Computed values

We ran PBE on InP (P63/mmc) and found that its formation energy from the elements is 0.06 eV atom⁻¹. Measurements on InP (F-43m) find a formation enthalpy of -88.7 kJ/mol (298 K). We ran PBE+U on Ca3Mn4BiO12 (Pm) and found that its formation energy from the elements is -2.35 eV atom⁻¹. When ReVS3Te (Pmn21) is calculated with PBE+D3(BJ), the formation energy from the elements is -0.72 eV atom⁻¹. When RbKAl2F8 (Cmmm) is calculated with r2SCAN+rVV10, the formation energy from the elements is -3.69 eV atom⁻¹. We ran PET-OMat-S (machine-learned potential) on As4Ga3AlN8 (P3m1) and found that its formation energy from the elements is 0.03 eV atom⁻¹. When Zr3Ti2Si3 (P6_3/mcm) is calculated with PBE, the formation energy from the elements is -0.86 eV atom⁻¹. We ran PET-OMat-S (machine-learned potential) on MoAg (P4/mmm) and found that its formation energy from the elements is 0.50 eV atom⁻¹. We ran r²SCAN on Pb3SSe2 (Immm) and found that its formation energy from the elements is -0.67 eV atom⁻¹. When TaTiSi2 (R-3m) is calculated with PET-OMat-S (machine-learned potential), the formation energy from the elements is -0.28 eV atom⁻¹. When Al2Sc5N7 (I-4m2) is calculated with PBEsol, the formation energy from the elements is -1.59 eV atom⁻¹. When TiCo4Al8 (I4/mmm) is calculated with PW91, the formation energy from the elements is -0.48 eV atom⁻¹. We ran PBE on Ca2MgF6 (P-3m1) and found that its formation energy from the elements is -3.72 eV atom⁻¹. We ran LDA on ordered Zn0.5Hg0.5Se0.25Te0.75 (Pm) and found that its formation energy from the elements is -0.30 eV atom⁻¹. We ran SevenNet-l3i5 (machine-learned potential) on Ta2ZrCN2 (Cm) and found that its formation energy from the elements is -0.90 eV atom⁻¹. When CoCuAl (I4mm) is calculated with PBEsol, the formation energy from the elements is -0.22 eV atom⁻¹. We ran PBEsol on Pb2BiVO6 (P4/mmm) (remark: not the ground state) and found that its formation energy from the elements is -1.37 eV atom⁻¹. We ran WC on TiNbSi4 (P2_1/m) (remark: doubtful: it includes the strain energy of another functional's geometry) and found that its formation energy from the elements is -0.55 eV atom⁻¹. We ran vdW-DF-C09 on Ti3GeO8 (P4/mmm) (remark: doubtful: it includes the strain energy of another functional's geometry) and found that its formation energy from the elements is -2.67 eV atom⁻¹. We ran r²SCAN on ordered NbMoGe0.5Si3.5 (P4mm) and found that its formation energy from the elements is -0.40 eV atom⁻¹. We ran SevenNet-l3i5 (machine-learned potential) on Fe2ZrSi2 (I4/mmm) and found that its formation energy from the elements is -0.69 eV atom⁻¹. We ran SevenNet-l3i5 (machine-learned potential) on ordered Hf0.5Ti0.5C (R-3m) and found that its formation energy from the elements is -0.91 eV atom⁻¹. When In4O3 (P2_1/m) is calculated with LDA (remark: doubtful: it includes the strain energy of another functional's geometry), the formation energy from the elements is -1.17 eV atom⁻¹. When SbB2P3 (Cmcm) is calculated with MACE-MPA-0 (machine-learned potential) (remark: doubtful: it includes the strain energy of another functional's geometry), the formation energy from the elements is 0.26 eV atom⁻¹. When hafnium oxide (HfO2) (Pca2_1) is calculated with MS2 (remark: doubtful: it includes the strain energy of another functional's geometry), the formation energy from the elements is -3.70 eV atom⁻¹. In experiments on HfO2 (monoclinic, P21/c), the formation enthalpy is -1113 kJ/mol (298 K).